tetragonal titanium aluminum nitride TiAlN2 [I4_1/amd], sulfur at an interstitial site, S kicks out one N and occupies its site, S2 partial pressure of 1 bar, neglecting compound formation | r2SCAN+rVV10 on rescaled r2SCAN geometries (remark: not checked against measurements; the small cell strains the interstitial, raising its energy) | log10 of the sulfur solubility (atoms per host atom) at 100 °C -80.0 | log10 of the sulfur solubility (atoms per host atom) at 400 °C -46.6 | log10 of the sulfur solubility (atoms per host atom) at 800 °C -31.1
orthorhombic titanium silicide TiSi [Pnma], sulfur at an interstitial site, p(S2) = 1 bar, compound formation neglected | RPBE on rescaled r2SCAN geometries (remark: not checked against measurements) | log10 of the sulfur solubility (atoms per host atom) at 100 °C -38.8 | log10 of the sulfur solubility (atoms per host atom) at 400 °C -23.9 | log10 of the sulfur solubility (atoms per host atom) at 800 °C -17.0
RhSi [Pnma], interstitial S, under 1 bar of S2, if no compound forms | PBEsol on rescaled r2SCAN geometries (remark: not checked against measurements) | log10 of the sulfur solubility (atoms per host atom) at 100 °C -45.5 | log10 of the sulfur solubility (atoms per host atom) at 400 °C -27.7 | log10 of the sulfur solubility (atoms per host atom) at 800 °C -19.5
TiC [Fm-3m], interstitial S, S takes a site of C and pushes that atom out, under 1 bar of S2, if no compound forms | r2SCAN+rVV10 on rescaled r2SCAN geometries (remark: not checked against measurements; the lowest interstitial has a host atom off its site, which may take a high barrier to reach; in the undisturbed crystal it would dissolve less, bind to vacancies much more strongly and perhaps move faster) | log10 of the sulfur solubility (atoms per host atom) at 100 °C -36.3 | log10 of the sulfur solubility (atoms per host atom) at 400 °C -22.0 | log10 of the sulfur solubility (atoms per host atom) at 800 °C -15.2
cubic Co [Fm-3m], S bound to a monovacancy, ferromagnetic, equilibrium vacancy concentration, p(S2) = 1 bar, assuming no compound formation | r2SCAN on rescaled RPBE geometries (remark: not checked against measurements; it has a very soft mode at the vacancy, so its vibrations are rough; this functional tends to overestimate metals' moments) | log10 of the sulfur solubility (atoms per host atom) at 100 °C -10.6 | log10 of the sulfur solubility (atoms per host atom) at 400 °C -7.0 | log10 of the sulfur solubility (atoms per host atom) at 800 °C -5.3
cubic Pt-Al compound PtAl2 [Fm-3m], sulfur at an interstitial site, S kicks out one Pt and occupies its site, S2 partial pressure of 1 bar, neglecting compound formation | r2SCAN+rVV10 on rescaled r2SCAN geometries (remark: not checked against measurements; the lowest interstitial has a host atom off its site, which may take a high barrier to reach; in the undisturbed crystal it would dissolve less, bind to vacancies much more strongly and perhaps move faster; beyond the dilute limit, so only a formal value) | log10 of the sulfur solubility (atoms per host atom) at 100 °C 9.3 | log10 of the sulfur solubility (atoms per host atom) at 400 °C 3.4 | log10 of the sulfur solubility (atoms per host atom) at 800 °C 0.7